{"compound": "RuAl(111) (Pm-3m) contact to MoS2(0001) (P63/mmc)", "method": "r2SCAN+rVV10 with HSE06 band edges", "remark": "this method failed a lab check: a barrier's change between two metals on one substrate", "barrier height ΦBn [eV]": 0.74, "barrier height ΦBp [eV]": 0.71}
{"compound": "Al0.5Ga0.5N/AlN on AlN(0001)", "method": "HSE06+SOC", "remark": "this method failed a lab check: barrier for holes", "valence band offset (Al0.5Ga0.5N relative to AlN) [eV]": 0.451}
{"compound": "ZrCoBi(110) (F-43m)/ZrO2(110) (Fm-3m)", "method": "r2SCAN+rVV10", "interface separation energy [J/m²]": 1.73, "shortest interatomic distance across the interface [Å]": 1.95, "interfacial dipole [eV]": 1.50}
{"compound": "Ti3AlN(100) (Pm-3m)/ZrRh3(100) (Pm-3m)", "method": "r2SCAN+rVV10", "interface separation energy [J/m²]": 6.38, "shortest interatomic distance across the interface [Å]": 2.55, "ΔΦ (Ti3AlN relative to ZrRh3) [eV]": -0.43}
{"compound": "F-43m NbRuSb(110) on P42/mnm MnO2(110)", "method": "r2SCAN+rVV10 with HSE06 band edges", "valence band offset (NbRuSb relative to MnO2) [eV]": 0.94, "conduction band offset (NbRuSb relative to MnO2) [eV]": 0.16}
{"compound": "GdTaO4(11-1) (P2/c)/Rb2S5(001) (P212121) interface", "method": "r2SCAN+rVV10 with HSE06 band edges", "remark": "4f levels left out", "valence band offset (GdTaO4 relative to Rb2S5) [eV]": -2.19, "conduction band offset (GdTaO4 relative to Rb2S5) [eV]": 0.66}
{"compound": "YRh2 in contact with H-terminated diamond(001)", "method": "DFT-r2SCAN", "areal energy density of the interface [J/m²]": 1.90}
{"compound": "Ta3B4 in contact with Si(110)", "method": "r2SCAN with HSE06 band edges", "remark": "this method failed its lab check", "barrier height ΦBn [eV]": 0.50, "barrier height ΦBp [eV]": 0.62}